Simulation summary

At the HSE06+SOC level, the AlAs₁₋ₓSbₓ (x = 0.25)/InₓGa₁₋ₓAs (x = 0.625) heterojunction on a (001) In₀.₆₂₅Ga₀.₃₇₅As substrate shows a conduction band lineup (In₀.₆₂₅Ga₀.₃₇₅As measured from AlAs₀.₇₅Sb₀.₂₅) of -0.793 eV, a valence band lineup (AlAs₀.₇₅Sb₀.₂₅ measured from In₀.₆₂₅Ga₀.₃₇₅As) of -0.135 eV, a calculated band gap E_g of AlAs₀.₇₅Sb₀.₂₅ of 1.448 eV and a calculated band gap E_g of In₀.₆₂₅Ga₀.₃₇₅As of 0.520 eV.
At the r2SCAN+rVV10 level, the interface between indium (101) and tantalum monoboride (101) (CrB structure) shows an ideal work of separation of 2.34 J m⁻², an adhesion energy W_ad (capped at twice the metal's surface energy) of 1.03 J m⁻², an angle of contact of 0 deg and an interfacial spacing d of 2.08 Å.
According to r2SCAN+rVV10, the interface between iridium (111) and gallium nitride (11−20) (wurtzite structure) has an interfacial spacing d of 2.14 Å.
At the r2SCAN+rVV10 with HSE06 band edges level, Rh(111) on Al2O3(0001) (corundum structure) shows an n-type Schottky barrier of 5.54 eV.
According to r2SCAN+rVV10, Ti₂AlN (0001) [P6₃/mmc]/ScPd₃ (100) [Pm-3m] has an ideal work of separation of 4.69 J m⁻², a minimum distance across the interface d_min of 2.37 Å and a work function difference (Ti₂AlN minus ScPd₃) of 0.15 eV.
According to r2SCAN+rVV10, yttrium platinum antimonide (110) [F-43m]/lutetium niobate (110) [C2/c] has an ideal work of separation of 1.22 J m⁻², a minimum distance across the interface d_min of 2.22 Å and a dipole potential step across the interface of 1.43 eV.
At the r2SCAN with HSE06 band edges level, the gallium arsenide (001)–AuGa₂ interface (remark: this method failed a lab check: a barrier's change between two contacts on one III–V crystal; this method failed a lab check: a barrier's change between two nitrides or other such compounds on Si or Ge) shows an n-type Schottky barrier of 0.85 eV and a p-type Schottky barrier of 0.37 eV.
According to r²SCAN, largely disordered PtZr/alumina, with 4.5 interfacial O atoms per nm² (remark: a learned potential made the glass) has a work function of the separated electrode of 3.904 eV.
According to r2SCAN+rVV10, niobium pentoxide (100) [C2/c]/monolayer tungsten disulfide (remark: it rests on a soft mode; this method missed its lab check) has a static relative permittivity of the film normal to the interface of 39.5.
At the r2SCAN+rVV10 level, I-42d CuGaTe2(103) on I-42d AgAlSe2(103) shows a work of separation W_sep of 1.37 J m⁻², a closest atomic contact across the interface of 2.43 Å and a potential energy step across the interfacial dipole layer of -0.64 eV.
According to r2SCAN+rVV10 with HSE06 band edges, a zirconium diselenide/MoₓW₁₋ₓTe₂ (x = 0.5) heterobilayer (remark: unreliable, as it has next to no gap) has a conduction band lineup (ZrSe₂ measured from Mo₀.₅W₀.₅Te₂) of -1.135 eV.
At the r2SCAN+rVV10 level, I-42d MgGeP2(110) on I-42d CdSiAs2(110), fit 2 shows a work of separation W_sep of 1.09 J m⁻², a closest atomic contact across the interface of 2.24 Å and a potential energy step across the interfacial dipole layer of 0.08 eV.
According to r²SCAN, largely disordered AuSc on amorphous HfO2 with 4.5 O/nm² between them (remark: a learned potential made the glass; this method failed its lab check) has an eWF of 3.501 eV.
According to r2SCAN+rVV10, ruthenium (0001) [P6₃/mmc]/silicon nitride (10-10) [P6₃/m] (remark: this method failed a lab check: work of separation) has an ideal work of separation of 2.77 J m⁻².
According to r2SCAN+rVV10 with HSE06 band edges, cobalt disilicide (110) [Fm-3m] on top of YNiSb (110) [F-43m] (remark: this method failed a lab check: a barrier's change between two metals on one substrate) has an n-type Schottky barrier of 0.13 eV and a p-type Schottky barrier of 0.28 eV.
According to HSE06+SOC, the InₓAl₁₋ₓSb (x = 0.0625)/gallium antimonide heterojunction on a (001) In₀.₀₆₂₅Al₀.₉₃₇₅Sb substrate has a conduction band lineup (GaSb measured from In₀.₀₆₂₅Al₀.₉₃₇₅Sb) of -0.617 eV, a valence band lineup (In₀.₀₆₂₅Al₀.₉₃₇₅Sb measured from GaSb) of -0.483 eV, a calculated band gap E_g of In₀.₀₆₂₅Al₀.₉₃₇₅Sb of 1.517 eV and a calculated band gap E_g of GaSb of 0.417 eV.
According to r2SCAN with HSE06 band edges, crystalline MoTa/hafnium silicate, with 7 interfacial O atoms per nm² (remark: a learned potential made the glass; doubtful) has a p-type Schottky barrier of 4.211 eV.
At the r²SCAN level, TiSi on O-terminated diamond(111) shows a specific interfacial energy of -5.65 J m⁻².
According to a dielectric-dependent hybrid+SOC, SrSnO3/BaTi0.25Ge0.75O3 on BaTi0.25Ge0.75O3(001) has a valence band lineup (SrSnO₃ measured from BaTi₀.₂₅Ge₀.₇₅O₃) of -0.869 eV, a calculated band gap E_g of SrSnO₃ of 4.619 eV and a calculated band gap E_g of BaTi₀.₂₅Ge₀.₇₅O₃ of 3.231 eV.
At the HSE06+SOC level, the InₓGa₁₋ₓAs (x = 0.5625)/In₀.₇₅Al₀.₂₅As₀.₄₃₇₅P₀.₅₆₂₅ heterojunction on a (110) InP substrate shows a conduction band lineup (In₀.₇₅Al₀.₂₅As₀.₄₃₇₅P₀.₅₆₂₅ measured from In₀.₅₆₂₅Ga₀.₄₃₇₅As) of 0.426 eV, a valence band lineup (In₀.₅₆₂₅Ga₀.₄₃₇₅As measured from In₀.₇₅Al₀.₂₅As₀.₄₃₇₅P₀.₅₆₂₅) of 0.369 eV, a calculated band gap E_g of In₀.₅₆₂₅Ga₀.₄₃₇₅As of 0.608 eV and a calculated band gap E_g of In₀.₇₅Al₀.₂₅As₀.₄₃₇₅P₀.₅₆₂₅ of 1.404 eV.
According to r2SCAN+rVV10 with dielectric-dependent hybrid r2SCAN band edges, a copper indium telluride (110) [I-42d]/silver gallium telluride (110) [I-42d] heterostructure (remark: not checked against measurements) has a valence band lineup (CuInTe₂ measured from AgGaTe₂) of 0.26 eV and a conduction band lineup (CuInTe₂ measured from AgGaTe₂) of -0.12 eV.
According to r2SCAN+rVV10 with HSE06 band edges, a gallium(II) sulfide (0001) [P6₃/mmc]/uranyl fluoride (0001) [R-3m] heterostructure has a valence band lineup (GaS measured from UO₂F₂) of 3.17 eV and a conduction band lineup (GaS measured from UO₂F₂) of 1.14 eV.
At the r2SCAN with hybrid band edges level, amorphous Pr0.6Al0.4O1.5 on GaN (remark: a learned potential made the glass; this method failed a lab check: barrier for electrons; 4f levels left out) shows an electron injection barrier of 1.959 eV.
According to r²SCAN, the zinc oxide (000-1)–PdCoO₂ interface has a specific interfacial energy of -0.10 J m⁻².
According to HSE06+SOC, the aluminum arsenide/AlₓGa₁₋ₓAs (x = 0.3125) heterojunction on a (001) GaAs substrate has a conduction band lineup (Al₀.₃₁₂₅Ga₀.₆₈₇₅As measured from AlAs) of 0.154 eV, a valence band lineup (AlAs measured from Al₀.₃₁₂₅Ga₀.₆₈₇₅As) of -0.407 eV, a calculated band gap E_g of AlAs of 1.971 eV and a calculated band gap E_g of Al₀.₃₁₂₅Ga₀.₆₈₇₅As of 1.718 eV.
According to HSE06, O interstitial at the NiGe/Ge interface with NiGe(212) ∥ Ge(001) (1.55×10¹⁴ per cm²) (remark: another sort of site lies lower; a coarse k-mesh; an idealized interface; the same calculation in r2SCAN failed its lab check) has a ΔSBH for electrons (doped − undoped) of -0.02 eV.
According to r2SCAN+rVV10, zinc oxide (10-10) [P6₃mc]/zinc germanium nitride (100) [Pna2₁] has an ideal work of separation of 3.17 J m⁻², a minimum distance across the interface d_min of 1.85 Å and a dipole potential step across the interface of -0.49 eV.
According to r2SCAN+rVV10, ErNiSb (110) [F-43m]/strontium titanate (110) [Pm-3m] has an ideal work of separation of 1.74 J m⁻², a minimum distance across the interface d_min of 1.99 Å and a dipole potential step across the interface of -0.05 eV.
According to dielectric-dependent PBE0, a Mg₀.₈Nd₀.₂O₁.₁/gallium nitride stack (remark: a learned potential made the glass; 4f levels left out) has a calculated electronic band gap of the insulating layer of 5.478 eV.
At the HSE06+SOC level, the InAs₁₋ₓPₓ (x = 0.875)/InAs₁₋ₓPₓ (x = 0.5625) heterojunction on a (001) InAs₀.₁₂₅P₀.₈₇₅ substrate shows a conduction band lineup (InAs₀.₄₃₇₅P₀.₅₆₂₅ measured from InAs₀.₁₂₅P₀.₈₇₅) of -0.141 eV, a valence band lineup (InAs₀.₁₂₅P₀.₈₇₅ measured from InAs₀.₄₃₇₅P₀.₅₆₂₅) of -0.194 eV, a calculated band gap E_g of InAs₀.₁₂₅P₀.₈₇₅ of 1.227 eV and a calculated band gap E_g of InAs₀.₄₃₇₅P₀.₅₆₂₅ of 0.892 eV.
At the r2SCAN+rVV10 with HSE06 band edges level, F-43m ScPdSb(110) on I-42d ZnSnSb2(110) shows a valence band lineup (ScPdSb measured from ZnSnSb₂) of 0.45 eV and a conduction band lineup (ScPdSb measured from ZnSnSb₂) of 0.49 eV.
According to r2SCAN+rVV10 with HSE06 band edges, a zinc germanium arsenide (101) [I-42d]/copper gallium diselenide (101) [I-42d] heterostructure, fit 2 (remark: this method missed its lab check) has a valence band lineup (ZnGeAs₂ measured from CuGaSe₂) of 0.46 eV and a conduction band lineup (ZnGeAs₂ measured from CuGaSe₂) of 0.12 eV.